Calculated properties

[DFT-LDA] Ti-doped t-ZrO2 (P42/nmc, 6.25% Ti on cation sites), in-plane cell vectors of the polar phase's (111) plane scaled by -2% biaxial strain, own orientation of lowest energy, one special quasi-random Zr30Ti2O64 cell (remark: the same calculation in r2SCAN+rVV10 missed its lab check): energy relative to the polar Pca21 film = -13.4 meV per formula unit
[HSE06 on r²SCAN+rVV10 geometries] P42/nmc-phase ZrO2 whose cation sites are 6.25% Gd and whose O sites are 1.56% vacant, the vacancies compensating the dopant, in-plane cell vectors of the polar phase's (001) plane scaled by -1% biaxial strain, own orientation of lowest energy, one special quasi-random Zr30Gd2O63 cell (remark: the same calculation in r2SCAN+rVV10 missed its lab check): energy relative to the polar Pca21 film = 4.9 meV per formula unit
[HSE06 on r²SCAN+rVV10 geometries] vacancy-compensated Gd-doped Hf0.5Zr0.5O2 in the antipolar Pbca structure, 6.25% Gd on cation sites, 1.56% V_O on O sites, in-plane cell vectors of the polar phase's (111) plane scaled by -3% biaxial strain, own orientation of lowest energy, one special quasi-random Hf15Zr15Gd2O63 cell (remark: not checked against measurements): energy relative to the polar Pca21 film = -3.1 meV per formula unit
[r2SCAN meta-GGA] antipolar orthorhombic (Pbca) ZrO2 with Al on 6.25% of the cation sites and compensating vacancies on 1.56% of the O sites, clamped to the polar phase's (001) plane at 0% biaxial strain, in its own lowest orientation, one quasi-random Zr30Al2O63 cell (remark: not checked against measurements): energy relative to the polar Pca21 film = 14.7 meV per formula unit
[RPA@r²SCAN on r²SCAN+rVV10 geometries] non-polar orthorhombic (Pbcn) HfO2, clamped to the polar phase's (001) plane at -3% biaxial strain, in its own lowest orientation (remark: not checked against measurements): energy relative to the polar Pca21 film = -6.0 meV per formula unit
[r2SCAN meta-GGA] P42/nmc-phase ZrO2 whose cation sites are 3.12% Mg and whose O sites are 1.56% vacant, the vacancies compensating the dopant, in-plane cell vectors of the polar phase's (001) plane scaled by -1% biaxial strain, own orientation of lowest energy, one special quasi-random Zr31MgO63 cell (remark: the same calculation in r2SCAN+rVV10 missed its lab check): energy relative to the polar Pca21 film = 20.3 meV per formula unit
[r²SCAN+rVV10] vacancy-compensated Sc-doped Hf0.5Zr0.5O2 in the antipolar Pbca structure, 6.25% Sc on cation sites, 1.56% V_O on O sites, in-plane cell vectors of the polar phase's (111) plane scaled by -2% biaxial strain, own orientation of lowest energy, one special quasi-random Hf15Zr15Sc2O63 cell (remark: not checked against measurements): energy relative to the polar Pca21 film = -18.1 meV per formula unit
[r2SCAN meta-GGA] polar orthorhombic (Pca21) Hf0.5Zr0.5O2 with Mg on 3.12% of the cation sites and compensating vacancies on 1.56% of the O sites, clamped to the polar phase's (001) plane at 0% biaxial strain, in its own lowest orientation, one quasi-random Zr16Hf15MgO63 cell (remark: not checked against measurements): energy relative to the polar Pca21 film = 0.0 meV per formula unit
[DFT-LDA] Ga-doped monoclinic Hf0.5Zr0.5O2 (P21/c) with Ga on 6.25% of cation sites and charge-compensating vacancies on 1.56% of O sites, in-plane cell vectors of the polar phase's (111) plane scaled by +2% biaxial strain, own orientation of lowest energy, one special quasi-random Hf15Zr15Ga2O63 cell (remark: not checked against measurements): energy relative to the polar Pca21 film = -0.6 meV per formula unit
[DFT (PBEsol)] monoclinic (P21/c) ZrO2 with Sc on 6.25% of the cation sites and compensating vacancies on 1.56% of the O sites, clamped to the polar phase's (001) plane at -2% biaxial strain, in its own lowest orientation, one quasi-random Zr30Sc2O63 cell (remark: not checked against measurements): energy relative to the polar Pca21 film = -39.3 meV per formula unit
[DFT-LDA] Ce-substituted Pbca ZrO2 (antipolar orthorhombic), Ce/(all cations) = 6.25%, in-plane cell vectors of the polar phase's (111) plane scaled by +2% biaxial strain, own orientation of lowest energy, one special quasi-random Zr30Ce2O64 cell (remark: not checked against measurements): energy relative to the polar Pca21 film = -5.1 meV per formula unit
[r²SCAN+rVV10] P42/nmc-phase HfO2 whose cation sites are 3.12% Ba and whose O sites are 1.56% vacant, the vacancies compensating the dopant, in-plane cell vectors of the polar phase's (111) plane scaled by +1% biaxial strain, own orientation of lowest energy, one special quasi-random Hf31BaO63 cell (remark: this method missed its lab check; the tetragonal cell is distorted, and is tetragonal only on average): energy relative to the polar Pca21 film = 47.6 meV per formula unit
[DFT-LDA] Ba-doped monoclinic ZrO2 (P21/c) with Ba on 3.12% of cation sites and charge-compensating vacancies on 1.56% of O sites, in-plane cell vectors of the polar phase's (001) plane scaled by -3% biaxial strain, own orientation of lowest energy, one special quasi-random Zr31BaO63 cell (remark: not checked against measurements): energy relative to the polar Pca21 film = -12.8 meV per formula unit
[r²SCAN+rVV10] vacancy-compensated Y-doped ZrO2 in the antipolar Pbca structure, 6.25% Y on cation sites, 1.56% V_O on O sites, in-plane cell vectors of the polar phase's (111) plane scaled by 0% biaxial strain, own orientation of lowest energy, one special quasi-random Zr30Y2O63 cell (remark: not checked against measurements): energy relative to the polar Pca21 film = -8.7 meV per formula unit
[HSE06 on r²SCAN+rVV10 geometries] tetragonal (P42/nmc) ZrO2 with Ca on 3.12% of the cation sites and compensating vacancies on 1.56% of the O sites, clamped to the polar phase's (111) plane at +3% biaxial strain, in its own lowest orientation, one quasi-random Zr31CaO63 cell (remark: the same calculation in r2SCAN+rVV10 missed its lab check; the tetragonal cell is distorted, and is tetragonal only on average): energy relative to the polar Pca21 film = -4.3 meV per formula unit
[r²SCAN+rVV10] Ce-doped t-HfO2 (P42/nmc, 6.25% Ce on cation sites), in-plane cell vectors of the polar phase's (001) plane scaled by +2% biaxial strain, own orientation of lowest energy, one special quasi-random Hf30Ce2O64 cell (remark: this method missed its lab check; the tetragonal cell is distorted, and is tetragonal only on average): energy relative to the polar Pca21 film = 0.0 meV per formula unit